Comparing methods with experiment: density

antifluorite Na2Se (Fm-3m): calculated: GGA-PBEsol 2.665 g/cm³; r²SCAN 2.674 g/cm³; GGA-PBE 2.583 g/cm³; HSE06 2.65 g/cm³; LDA 2.816 g/cm³ | lab: 2.625 g/cm³ (283 K)
hollandite TiO2 (I4/m): calculated: r2SCANh 3.48 g/cm³; HSE06 3.48 g/cm³; r²SCAN 3.45 g/cm³; GGA-PBE 3.36 g/cm³; r2SCAN+rVV10 3.48 g/cm³ | lab: 3.46 g/cm³ (hollandite TiO2(H))
AuCu3-type USn3: calculated: GGA-PBE 9.88 g/cm³; r²SCAN 9.67 g/cm³ | lab: 10 g/cm³ (X-ray diffraction); 9.95 g/cm³ (L12)
CdI2-type TiCl2 (P-3m1): calculated: r²SCAN 2.84 g/cm³; r2SCAN+rVV10 3.03 g/cm³; r2SCAN+U+rVV10 2.86 g/cm³; HSE06+D3 3.05 g/cm³ | lab: 3.13 g/cm³ (298 K)
RbOH (Cmcm): calculated: r²SCAN 3.361 g/cm³; GGA-PBE 3.07 g/cm³ | lab: 3.203 g/cm³ (B33)
Ag2In2GeS6 (Cc): calculated: r²SCAN 4.54 g/cm³; GGA-PBEsol 4.747 g/cm³; r2SCAN+rVV10 4.67 g/cm³ | lab: 4.6604 g/cm³ (monoclinic, calculated from X-ray cell, X-ray diffraction); 4.653 g/cm³ (monoclinic, calculated from X-ray cell)
SmN (Fm-3m): calculated: GGA-PBEsol 8.956 g/cm³; r²SCAN 8.42 g/cm³; GGA-PBE 8.38 g/cm³; r2SCAN+rVV10 8.53 g/cm³ | lab: 8.495 g/cm³ (NaCl type); 8.5 g/cm³ (cubic, theoretical density); 8.494 g/cm³ (X-ray)
delta-Ga: calculated: r²SCAN 6.37 g/cm³ | lab: 6.21 g/cm³ (δ, trigonal, 253.75 K, metastable form, at its melting point)
Na2H2P2O7·6H2O (C2/c): calculated: HSE06+D3 1.95 g/cm³; r2SCAN+rVV10 1.98 g/cm³ | lab: 1.85 g/cm³
(NH4)2PtBr6 (Fm-3m): calculated: r2SCAN+rVV10 4.36 g/cm³ | lab: 4.265 g/cm³ (cubic, 298 K); 4.26 g/cm³ (cubic, 297 K)
mullite-type PrMn2O5: calculated: HSE06 5.88 g/cm³; r2SCAN+U 5.81 g/cm³ | lab: 5.9 g/cm³ (X-ray)
antifluorite Na2Te: calculated: GGA-PBEsol 3.022 g/cm³; r²SCAN 2.99 g/cm³; LDA 3.197 g/cm³; GGA-PBE 2.92 g/cm³; HSE06 2.99 g/cm³ | lab: 2.9 g/cm³; 2.93 g/cm³ (fluorite, X-ray)